Relaxed structures from a DFT study of these cases:
- W on Ga's site with added H near the interface of amorphous Al2O3 on β-Ga2O3(-201)
- W on Ga's site near the interface of amorphous Al2O3 on β-Ga2O3(-201)

They can include metastable forms and reference structures, such as a clean host or a free molecule. Learned potentials proposed many of the starting structures, and made any amorphous part.

A periodic cell (Al48Ga59HO162W), relaxed in r2SCAN:
271
Lattice="10.5862 0 0 0.3246 10.5813 0 0 0 25.3893" pbc="T T T"
Al 0.463 9.931 0.027
Ga 5.974 8.677 0.125
Ga 3.684 6.654 0.215
Ga 9.882 2.25 0.345
Ga 7.83 0.141 0.416
Ga 1.695 4.231 0.447
O 3.384 4.852 0.818
O 5.453 6.937 0.783
O 7.609 9.072 1.033
O 0.987 2.666 1.084
O 0.403 5.512 1.068
O 4.768 9.948 1.099
O 9.594 0.465 1.176
O 3.885 1.907 1.235
O 6.21 4.017 1.156
O 8.393 6.13 1.155
O 6.656 1.431 1.259
O 2.614 7.69 1.276
O 10.494 8.488 1.302
O 1.853 10.426 1.308
O 8.815 3.384 1.399
Ga 6.463 5.878 2.017
Ga 4.347 3.758 2.083
Ga 2.084 1.596 2.227
Ga 1.046 7.182 2.238
Ga 8.698 8.018 2.178
Ga 3.218 9.271 2.161
Ga 5.074 0.788 2.416
Ga 7.276 2.894 2.478
Ga 9.388 4.943 2.471
Ga 10.849 10.108 2.624
O 4.946 5.304 3.124
O 7.129 7.354 3.148
O 2.77 3.207 3.156
O 9.902 6.712 3.25
O 3.323 0.379 3.292
O 5.511 2.521 3.327
O 7.674 4.634 3.351
O 2.079 6.027 3.418
O 4.294 8.183 3.408
O 1.497 8.827 3.398
O 9.268 9.439 3.448
O 0.637 1.071 3.482
O 6.463 10.249 3.499
O 8.335 1.76 3.588
O 10.53 3.925 3.56
Ga 3.791 6.491 3.949
Ga 5.995 8.528 4.005
Ga 7.802 0.095 4.143
Ga 10.018 2.261 4.14
Ga 1.668 4.354 4.064
Ga 3.2 0.523 5.149
Ga 9.76 6.886 5.12
Ga 5.386 2.65 5.185
Ga 7.568 4.771 5.2
Ga 1.387 8.956 5.237
O 4.902 0.96 5.707
O 7.084 3.083 5.741
O 9.274 5.211 5.722
O 0.855 7.281 5.735
O 3.072 9.434 5.746
O 2.068 1.724 5.947
O 4.228 3.846 5.923
O 1.5 4.492 5.927
O 6.412 5.968 5.922
O 3.669 6.608 5.855
O 8.611 8.059 5.931
O 5.868 8.713 5.885
O 7.696 0.261 5.981
O 9.879 2.394 5.986
O 10.801 10.171 5.967
Ga 4.863 5.384 6.926
Ga 1.91 6.233 6.943
Ga 7.057 7.492 6.941
Ga 4.107 8.351 6.929
Ga 0.511 1.143 6.97
Ga 8.119 2.029 6.999
Ga 2.689 3.253 6.962
Ga 10.302 4.147 6.976
Ga 9.237 9.594 6.967
Ga 6.264 10.482 6.957
O 9.329 0.78 7.989
O 6.565 1.437 7.992
O 0.929 2.908 7.981
O 8.748 3.57 8.008
O 3.12 5.023 7.973
O 0.368 5.662 8.008
O 5.284 7.127 7.957
O 2.535 7.773 7.959
O 7.467 9.229 7.973
O 4.728 9.89 7.969
O 1.555 0.078 8.198
O 3.735 2.192 8.194
O 5.905 4.318 8.186
O 8.083 6.422 8.194
O 10.272 8.529 8.196
Ga 1.385 8.976 8.731
Ga 3.256 0.507 8.751
Ga 5.422 2.641 8.765
Ga 7.586 4.758 8.789
Ga 9.776 6.853 8.76
Ga 9.208 0.923 9.843
Ga 0.794 3.065 9.838
Ga 3.022 5.13 9.838
Ga 5.169 7.269 9.821
Ga 7.349 9.37 9.832
O 0.317 1.376 10.392
O 2.498 3.463 10.395
O 4.71 5.589 10.406
O 6.86 7.692 10.405
O 9.04 9.821 10.393
O 3.132 0.638 10.613
O 8.059 2.122 10.626
O 5.322 2.767 10.626
O 10.235 4.257 10.641
O 9.668 6.991 10.625
O 4.002 8.468 10.579
O 1.258 9.102 10.592
O 6.194 10.579 10.596
O 7.495 4.891 10.657
O 1.925 6.255 10.837
Ga 1.359 0.284 11.591
Ga 6.494 1.535 11.622
Ga 3.554 2.415 11.643
Ga 2.44 7.939 11.627
Ga 4.656 9.988 11.611
Ga 8.687 3.657 11.655
Ga 5.723 4.522 11.686
Ga 0.228 5.796 11.701
Ga 7.917 6.638 11.661
Ga 10.057 8.771 11.656
O 2.023 1.761 12.642
O 4.131 3.981 12.612
O 8.501 8.189 12.637
O 10.707 10.322 12.6
O 4.743 1.175 12.703
O 6.939 3.3 12.731
O 6.415 6.039 12.703
O 0.596 7.606 12.73
O 2.869 9.595 12.664
O 7.52 0.472 12.832
O 9.147 5.424 12.774
O 3.715 6.919 12.819
O 5.714 8.946 12.833
O 9.709 2.578 12.853
O 1.249 4.548 12.885
Ga 9.211 0.901 13.357
Ga 0.824 2.852 13.45
W 2.825 5.412 13.408
Ga 7.392 9.388 13.418
Ga 5.372 7.291 13.505
H 1.968 6.611 14.133
Al 2.783 9.786 14.438
Al 4.67 1.211 14.507
Al 6.872 3.385 14.53
Al 9.098 5.493 14.603
Al 0.62 7.587 14.592
O 4.451 10.161 14.943
O 6.292 1.764 15.003
O 1.279 0.309 15.128
O 8.52 3.869 15.088
O 9.078 0.979 15.195
O 5.654 4.531 15.233
O 10.689 5.952 15.195
O 2.156 8.355 15.226
O 0.734 2.942 15.268
O 2.837 4.973 15.269
O 7.971 6.68 15.314
O 5.318 7.371 15.344
O 7.26 9.494 15.259
O 3.523 2.292 15.365
O 10.003 8.732 15.394
Al 6.419 6.07 15.972
Al 7.302 0.673 16.122
Al 1.848 1.731 16.054
Al 4.076 3.858 16.106
Al 9.623 2.729 16.239
Al 5.556 9.066 16.184
Al 10.5 10.341 16.172
Al 8.471 8.284 16.42
Al 1.297 5.148 16.491
Al 2.339 8.338 17.004
O 5.645 0.136 17.072
O 0.097 1.377 17.14
O 7.967 2.245 17.089
O 10.45 4.16 17.23
O 8.722 10.192 17.235
O 1.502 6.789 17.348
O 6.745 8.072 17.343
O 3.958 9.062 17.287
O 2.639 4.164 17.432
O 6.924 5.232 17.426
O 1.024 9.471 17.476
O 2.595 1.039 17.574
O 5.084 3.493 17.677
O 9.303 7.179 17.711
Al 4.093 0.152 17.933
Al 6.968 3.39 18.117
Al 1.056 0.435 18.311
Al 8.211 5.93 18.386
Al 3.8 4.105 18.731
Al 0.318 7.417 18.693
Al 7.798 0.532 18.819
Al 10.198 4.087 18.96
O 8.448 4.241 19.023
Al 6.629 8.266 19.118
O 6.622 1.9 19.185
O 10.698 5.738 19.565
O 2.107 7.904 19.619
O 4.367 0.439 19.681
O 4.171 5.554 19.66
O 7.48 6.802 19.733
O 4.927 8.331 19.721
O 7.547 9.628 19.709
O 9.153 0.68 19.887
O 0.464 2.857 19.877
O 10.299 8.575 19.93
O 1.173 0.164 19.976
O 3.482 2.931 20.012
Al 3.609 7.169 20.116
Al 5.211 2.056 20.291
Al 1.939 3.058 20.837
Al 4.412 9.703 20.804
Al 10.53 1.263 20.917
Al 1.231 9.093 20.859
Al 9.055 9.598 20.872
O 5.812 3.711 20.973
Al 5.029 5.29 21.343
Al 0.328 5.817 21.314
Al 7.986 6.489 21.405
O 1.663 4.652 21.678
O 9.242 5.232 21.843
O 4.087 6.851 21.802
O 2.915 9.414 21.776
O 8.644 8.026 21.932
O 10.597 10.23 21.928
O 5.394 1.468 21.987
O 1.575 1.812 21.97
O 0.91 7.322 22.002
O 6.406 6.228 22.083
O 5.545 9.308 22.09
O 9.496 2.202 22.239
O 8.143 10.547 22.316
Al 6.161 0.061 22.75
Al 5.609 3.129 22.77
O 4.291 4.401 22.771
Al 5.483 7.633 22.831
Al 8.893 3.727 22.9
Al 9.258 0.639 23.22
Al 2.651 4.751 23.178
O 7.196 3.698 23.494
Al 3.106 9.402 23.565
Al 1.743 1.71 23.692
Al 0.982 7.365 23.737
Al 8.627 8.28 23.682
O 6.918 7.952 23.996
O 3.061 0.521 24.108
O 2.066 3.398 24.159
O 2.194 6.126 24.216
O 9.869 7.031 24.239
O 4.269 8.148 24.191
O 1.526 8.946 24.263
O 0.239 1.018 24.362
O 5.276 2.412 24.414
O 9.762 4.136 24.407
O 9.412 9.719 24.404
O 6.207 10.491 24.505
O 8.262 1.663 24.674
Al 4.496 0.963 25.148
Al 6.826 2.875 25.151
Al 9.588 5.646 25.295

A periodic cell (Al48Ga59HO162W, charge +1, net moment 1 μB), relaxed in r2SCAN:
271
Lattice="10.5862 0 0 0.3246 10.5813 0 0 0 25.3893" pbc="T T T"
Al 0.453 9.928 0.033
Ga 5.967 8.675 0.13
Ga 3.677 6.652 0.221
Ga 7.822 0.139 0.423
Ga 9.874 2.248 0.351
Ga 1.687 4.228 0.455
O 3.377 4.851 0.824
O 5.445 6.938 0.791
O 7.601 9.071 1.04
O 0.979 2.664 1.093
O 0.395 5.51 1.074
O 4.761 9.948 1.103
O 9.584 0.464 1.183
O 3.878 1.907 1.24
O 6.205 4.015 1.157
O 8.386 6.131 1.163
O 6.648 1.431 1.263
O 2.608 7.689 1.282
O 10.486 8.487 1.307
O 1.845 10.425 1.314
O 8.815 3.383 1.411
Ga 6.46 5.879 2.019
Ga 4.343 3.758 2.085
Ga 2.079 1.596 2.231
Ga 1.04 7.182 2.241
Ga 8.693 8.019 2.183
Ga 3.212 9.272 2.163
Ga 5.069 0.791 2.417
Ga 7.272 2.896 2.478
Ga 9.386 4.944 2.475
Ga 10.844 10.109 2.629
O 4.943 5.304 3.13
O 2.767 3.206 3.165
O 7.126 7.355 3.157
O 3.319 0.381 3.296
O 5.508 2.525 3.332
O 9.899 6.714 3.256
O 7.671 4.636 3.354
O 2.074 6.031 3.428
O 4.288 8.188 3.416
O 1.492 8.828 3.403
O 0.633 1.071 3.492
O 9.264 9.44 3.458
O 6.457 10.256 3.507
O 8.327 1.765 3.597
O 10.525 3.931 3.573
Ga 3.788 6.494 3.947
Ga 5.991 8.534 4.002
Ga 7.798 0.099 4.145
Ga 10.012 2.263 4.138
Ga 1.665 4.356 4.066
Ga 3.202 0.529 5.148
Ga 9.763 6.891 5.122
Ga 5.386 2.657 5.186
Ga 7.569 4.776 5.198
Ga 1.389 8.96 5.239
O 4.901 0.97 5.718
O 9.27 5.22 5.732
O 0.854 7.289 5.747
O 7.081 3.092 5.752
O 3.07 9.444 5.755
O 4.231 3.851 5.935
O 1.502 4.498 5.933
O 6.416 5.971 5.93
O 3.67 6.614 5.86
O 8.618 8.064 5.941
O 5.87 8.72 5.887
O 7.696 0.268 5.988
O 2.073 1.727 5.955
O 9.879 2.399 5.988
O 10.804 10.174 5.977
Ga 4.864 5.391 6.926
Ga 1.914 6.24 6.946
Ga 7.061 7.499 6.936
Ga 4.11 8.358 6.923
Ga 0.514 1.147 6.965
Ga 8.12 2.035 6.998
Ga 2.691 3.261 6.963
Ga 10.305 4.153 6.971
Ga 9.24 9.6 6.97
Ga 6.267 10.49 6.958
O 9.331 0.789 7.994
O 6.568 1.446 8.005
O 0.931 2.912 7.979
O 8.755 3.574 8.014
O 3.119 5.036 7.984
O 0.368 5.665 8.013
O 5.292 7.137 7.951
O 2.542 7.782 7.964
O 7.47 9.239 7.978
O 4.733 9.894 7.975
O 1.551 0.088 8.211
O 3.737 2.201 8.2
O 5.907 4.329 8.195
O 8.084 6.437 8.205
O 10.272 8.541 8.213
Ga 3.257 0.513 8.738
Ga 1.389 8.981 8.733
Ga 5.422 2.653 8.765
Ga 7.593 4.766 8.776
Ga 9.781 6.86 8.758
Ga 9.213 0.935 9.841
Ga 0.803 3.063 9.827
Ga 3.018 5.158 9.847
Ga 5.194 7.283 9.803
Ga 7.358 9.389 9.831
O 0.319 1.385 10.408
O 2.507 3.473 10.372
O 4.718 5.61 10.386
O 6.871 7.713 10.417
O 9.045 9.838 10.406
O 5.883 0.025 10.596
O 3.138 0.651 10.609
O 8.064 2.135 10.632
O 5.313 2.797 10.637
O 10.247 4.255 10.635
O 9.675 6.997 10.631
O 4.032 8.483 10.57
O 1.272 9.11 10.602
O 7.508 4.901 10.652
O 1.886 6.321 10.757
Ga 1.366 0.283 11.593
Ga 6.5 1.558 11.628
Ga 3.54 2.422 11.616
Ga 8.698 3.666 11.645
Ga 2.495 7.935 11.601
Ga 10.075 8.776 11.643
Ga 4.67 10.011 11.594
Ga 5.739 4.557 11.652
Ga 0.255 5.784 11.675
Ga 7.938 6.651 11.658
O 2.032 1.765 12.645
O 4.073 4.069 12.553
O 8.522 8.197 12.644
O 10.72 10.319 12.612
O 4.744 1.218 12.701
O 6.928 3.312 12.73
O 6.433 6.046 12.701
O 0.597 7.609 12.748
O 2.887 9.59 12.654
O 7.53 0.491 12.841
O 1.364 4.534 12.796
O 9.179 5.419 12.772
O 3.72 6.855 12.782
O 5.724 8.98 12.821
O 9.722 2.595 12.856
Ga 9.229 0.911 13.352
Ga 0.841 2.892 13.42
Ga 5.358 7.314 13.437
Ga 7.408 9.398 13.413
W 2.928 5.306 13.611
H 1.812 6.481 13.586
Al 2.791 9.745 14.428
Al 4.674 1.208 14.499
Al 6.905 3.367 14.527
Al 9.139 5.476 14.594
Al 0.572 7.62 14.588
O 4.451 10.159 14.931
O 6.296 1.756 15.007
O 1.303 0.279 15.131
O 8.554 3.858 15.08
O 9.098 0.991 15.195
O 5.684 4.502 15.235
O 0.188 5.934 15.165
O 2.168 8.249 15.167
O 0.785 2.981 15.258
O 8.024 6.664 15.317
O 5.354 7.363 15.289
O 7.271 9.491 15.256
O 3.544 2.329 15.354
O 3.08 5.14 15.374
O 9.998 8.738 15.403
Al 6.452 6.073 15.949
Al 1.861 1.725 16.042
Al 7.298 0.665 16.131
Al 9.618 2.713 16.239
Al 4.173 3.811 16.183
Al 5.564 9.051 16.16
Al 10.502 10.348 16.178
Al 8.472 8.285 16.437
Al 1.223 5.135 16.597
Al 2.332 8.311 16.981
O 5.642 0.116 17.064
O 0.12 1.382 17.125
O 7.964 2.25 17.084
O 3.951 9.034 17.249
O 8.727 10.191 17.236
O 10.41 4.149 17.258
O 6.743 8.054 17.332
O 2.617 4.134 17.412
O 6.932 5.223 17.409
O 1.491 6.772 17.365
O 1.041 9.468 17.45
O 2.613 1.028 17.556
O 5.081 3.496 17.731
O 9.309 7.169 17.717
Al 4.093 0.118 17.931
Al 6.978 3.383 18.144
Al 1.075 0.429 18.305
Al 8.198 5.93 18.389
Al 0.315 7.411 18.729
Al 7.789 0.514 18.836
Al 3.756 4.1 18.756
Al 10.164 4.072 19.001
O 8.421 4.241 19.048
Al 6.609 8.255 19.117
O 6.616 1.884 19.183
O 10.69 5.723 19.576
O 2.081 7.895 19.618
O 4.359 0.427 19.673
O 4.132 5.552 19.66
O 7.464 6.796 19.734
O 4.903 8.331 19.708
O 7.535 9.612 19.706
O 9.143 0.672 19.893
O 0.45 2.845 19.886
O 10.284 8.576 19.936
O 1.163 0.155 19.969
O 3.451 2.914 20.015
Al 3.586 7.17 20.126
Al 5.198 2.046 20.289
Al 4.404 9.7 20.809
Al 10.519 1.25 20.926
Al 1.919 3.047 20.86
Al 1.217 9.091 20.873
Al 9.04 9.588 20.887
O 5.787 3.705 20.957
Al 5.011 5.286 21.346
Al 0.315 5.81 21.332
Al 7.971 6.482 21.412
O 1.648 4.643 21.691
O 9.229 5.223 21.843
O 4.077 6.849 21.803
O 2.906 9.406 21.775
O 8.632 8.018 21.937
O 10.589 10.221 21.932
O 5.382 1.458 21.982
O 1.559 1.794 21.98
O 0.9 7.319 22.007
O 6.392 6.22 22.084
O 5.541 9.298 22.087
O 9.485 2.194 22.241
O 8.133 10.542 22.317
Al 6.151 0.054 22.754
Al 5.594 3.12 22.768
O 4.276 4.391 22.767
Al 5.475 7.627 22.838
Al 8.88 3.718 22.907
Al 9.245 0.636 23.229
Al 2.64 4.744 23.19
O 7.18 3.689 23.488
Al 3.095 9.396 23.57
Al 1.732 1.702 23.703
Al 0.973 7.361 23.745
Al 8.617 8.273 23.69
O 6.909 7.945 24
O 3.05 0.514 24.112
O 2.056 3.39 24.166
O 2.185 6.122 24.222
O 9.86 7.025 24.242
O 4.259 8.142 24.193
O 1.516 8.943 24.267
O 0.226 1.014 24.369
O 5.262 2.404 24.412
O 9.748 4.131 24.412
O 9.4 9.715 24.408
O 6.196 10.485 24.507
O 8.252 1.662 24.679
Al 6.81 2.87 25.149
Al 4.485 0.957 25.153
Al 9.578 5.642 25.3

A periodic cell (Al48Ga59HO162W, charge +1, net moment 1 μB), relaxed in r2SCAN:
271
Lattice="10.5862 0 0 0.3246 10.5813 0 0 0 25.3893" pbc="T T T"
Al 0.46 9.931 0.027
Ga 5.973 8.676 0.127
Ga 3.683 6.655 0.215
Ga 9.88 2.252 0.345
Ga 7.828 0.14 0.418
Ga 1.692 4.232 0.445
O 3.38 4.854 0.825
O 5.45 6.939 0.79
O 7.605 9.074 1.042
O 0.985 2.67 1.091
O 0.399 5.512 1.073
O 4.766 9.949 1.103
O 9.591 0.466 1.18
O 3.883 1.909 1.239
O 6.209 4.017 1.158
O 8.391 6.132 1.16
O 6.654 1.431 1.265
O 2.614 7.689 1.282
O 10.491 8.488 1.306
O 1.851 10.427 1.312
O 8.819 3.383 1.41
Ga 6.463 5.88 2.017
Ga 4.346 3.759 2.083
Ga 2.083 1.598 2.227
Ga 1.043 7.182 2.235
Ga 8.697 8.019 2.178
Ga 3.217 9.273 2.158
Ga 5.074 0.79 2.413
Ga 7.276 2.896 2.476
Ga 9.39 4.943 2.47
Ga 10.848 10.11 2.624
O 4.947 5.304 3.131
O 2.772 3.206 3.167
O 7.13 7.354 3.156
O 3.323 0.381 3.295
O 5.511 2.524 3.331
O 9.902 6.713 3.253
O 7.675 4.636 3.354
O 2.075 6.032 3.429
O 4.289 8.189 3.418
O 1.496 8.829 3.4
O 0.637 1.071 3.49
O 9.269 9.44 3.456
O 6.458 10.256 3.51
O 8.33 1.767 3.599
O 10.526 3.933 3.574
Ga 3.79 6.494 3.944
Ga 5.994 8.532 3.999
Ga 7.802 0.099 4.139
Ga 10.017 2.263 4.135
Ga 1.667 4.356 4.062
Ga 3.201 0.526 5.145
Ga 9.762 6.89 5.116
Ga 5.387 2.654 5.183
Ga 7.571 4.775 5.196
Ga 1.387 8.96 5.233
O 4.897 0.97 5.722
O 9.271 5.221 5.735
O 0.851 7.29 5.748
O 7.08 3.093 5.755
O 3.067 9.443 5.759
O 4.233 3.847 5.938
O 1.503 4.497 5.933
O 6.415 5.969 5.929
O 3.669 6.611 5.86
O 8.615 8.062 5.937
O 5.867 8.716 5.887
O 7.696 0.266 5.983
O 2.073 1.725 5.956
O 9.882 2.4 5.988
O 10.804 10.174 5.973
Ga 4.865 5.389 6.923
Ga 1.912 6.239 6.94
Ga 7.057 7.498 6.933
Ga 4.108 8.354 6.924
Ga 0.512 1.146 6.964
Ga 8.122 2.033 6.994
Ga 2.691 3.256 6.96
Ga 10.306 4.152 6.972
Ga 9.236 9.601 6.96
Ga 6.266 10.485 6.953
O 9.331 0.787 7.99
O 6.569 1.44 8.001
O 0.934 2.915 7.985
O 8.756 3.572 8.015
O 3.118 5.031 7.983
O 0.37 5.665 8.018
O 5.285 7.13 7.956
O 2.539 7.775 7.97
O 7.468 9.235 7.974
O 4.732 9.889 7.977
O 1.55 0.089 8.208
O 3.73 2.204 8.211
O 5.902 4.328 8.2
O 8.078 6.434 8.2
O 10.268 8.543 8.202
Ga 3.256 0.509 8.737
Ga 9.774 6.864 8.742
Ga 1.383 8.983 8.72
Ga 5.424 2.646 8.756
Ga 7.591 4.763 8.774
Ga 9.209 0.93 9.838
Ga 0.803 3.062 9.834
Ga 3.026 5.141 9.836
Ga 5.183 7.273 9.811
Ga 7.355 9.383 9.827
O 0.317 1.381 10.401
O 2.502 3.477 10.411
O 4.712 5.599 10.409
O 6.864 7.706 10.41
O 9.041 9.832 10.401
O 5.873 0.009 10.596
O 3.135 0.64 10.609
O 8.061 2.13 10.629
O 5.318 2.78 10.628
O 7.506 4.898 10.65
O 9.668 7.003 10.615
O 4.016 8.461 10.59
O 1.261 9.105 10.589
O 10.252 4.253 10.652
O 1.92 6.264 10.832
Ga 1.361 0.287 11.59
Ga 6.501 1.54 11.625
Ga 3.564 2.397 11.611
Ga 2.452 7.946 11.611
Ga 10.071 8.774 11.648
Ga 4.663 9.992 11.604
Ga 8.693 3.661 11.653
Ga 5.758 4.532 11.65
Ga 0.213 5.811 11.669
Ga 7.917 6.652 11.66
O 2.026 1.786 12.628
O 4.135 4.016 12.593
O 8.521 8.191 12.639
O 10.717 10.317 12.603
O 4.741 1.196 12.699
O 6.936 3.309 12.728
O 6.406 6.049 12.693
O 0.626 7.588 12.727
O 2.876 9.595 12.658
O 7.523 0.473 12.832
O 9.152 5.428 12.767
O 3.693 6.863 12.828
O 5.72 8.952 12.823
O 9.713 2.576 12.851
O 1.27 4.569 12.893
Ga 9.215 0.895 13.357
W 2.863 5.315 13.443
Ga 7.402 9.385 13.42
Ga 0.817 2.848 13.453
Ga 5.358 7.304 13.485
H 1.939 6.548 14.052
Al 2.785 9.774 14.437
Al 4.671 1.208 14.508
Al 6.876 3.388 14.532
Al 9.1 5.494 14.601
Al 0.612 7.588 14.598
O 4.452 10.158 14.929
O 6.291 1.766 14.999
O 1.286 0.309 15.113
O 8.527 3.869 15.079
O 9.084 0.981 15.192
O 5.646 4.535 15.227
O 10.699 5.944 15.191
O 2.162 8.324 15.208
O 0.752 2.96 15.266
O 2.882 4.994 15.268
O 7.975 6.681 15.305
O 5.314 7.369 15.322
O 7.26 9.492 15.256
O 3.526 2.303 15.357
O 10.002 8.73 15.389
Al 6.423 6.085 15.977
Al 7.297 0.674 16.128
Al 1.848 1.725 16.053
Al 4.108 3.834 16.142
Al 9.618 2.727 16.244
Al 5.553 9.064 16.177
Al 10.495 10.34 16.176
Al 8.471 8.283 16.425
Al 1.269 5.146 16.523
Al 2.335 8.332 17.003
O 5.64 0.132 17.062
O 0.105 1.38 17.128
O 7.964 2.25 17.078
O 10.444 4.152 17.24
O 8.721 10.19 17.232
O 1.495 6.784 17.344
O 6.736 8.057 17.333
O 3.955 9.058 17.271
O 2.65 4.17 17.414
O 6.93 5.224 17.416
O 1.028 9.477 17.46
O 2.599 1.038 17.567
O 5.087 3.488 17.692
O 9.302 7.173 17.709
Al 4.092 0.144 17.936
Al 6.974 3.383 18.129
Al 1.057 0.436 18.311
Al 8.209 5.924 18.388
Al 3.793 4.105 18.742
Al 0.315 7.409 18.706
Al 7.795 0.517 18.831
Al 10.189 4.077 18.975
O 8.441 4.234 19.027
Al 6.619 8.255 19.118
O 6.623 1.888 19.181
O 10.694 5.73 19.567
O 2.098 7.898 19.607
O 4.366 0.435 19.679
O 4.163 5.556 19.657
O 7.474 6.794 19.732
O 4.917 8.331 19.715
O 7.544 9.614 19.705
O 9.154 0.672 19.886
O 0.464 2.847 19.875
O 10.294 8.572 19.93
O 1.172 0.156 19.973
O 3.472 2.924 20.008
Al 3.6 7.169 20.121
Al 5.209 2.05 20.291
Al 1.935 3.051 20.844
Al 4.41 9.701 20.807
Al 10.529 1.254 20.922
Al 1.227 9.088 20.863
Al 9.052 9.588 20.879
O 5.805 3.708 20.962
Al 5.025 5.288 21.343
Al 0.324 5.812 21.32
Al 7.981 6.483 21.408
O 1.659 4.646 21.68
O 9.239 5.226 21.842
O 4.083 6.849 21.802
O 2.912 9.406 21.774
O 8.641 8.02 21.933
O 10.595 10.223 21.93
O 5.392 1.463 21.985
O 1.57 1.803 21.972
O 0.909 7.32 22
O 6.402 6.224 22.084
O 5.543 9.303 22.091
O 9.493 2.196 22.239
O 8.14 10.542 22.315
Al 6.158 0.057 22.753
Al 5.605 3.125 22.768
O 4.286 4.395 22.766
Al 5.481 7.629 22.834
Al 8.89 3.722 22.902
Al 9.253 0.637 23.222
Al 2.648 4.747 23.18
O 7.191 3.694 23.49
Al 3.102 9.398 23.565
Al 1.74 1.706 23.695
Al 0.98 7.362 23.738
Al 8.624 8.277 23.684
O 6.916 7.95 23.999
O 3.057 0.517 24.109
O 2.063 3.394 24.16
O 2.191 6.122 24.219
O 9.867 7.029 24.239
O 4.265 8.143 24.193
O 1.523 8.944 24.265
O 0.234 1.017 24.365
O 5.271 2.41 24.414
O 9.756 4.132 24.412
O 9.407 9.718 24.407
O 6.204 10.489 24.508
O 8.258 1.664 24.678
Al 4.491 0.962 25.148
Al 6.82 2.874 25.147
Al 9.584 5.646 25.295
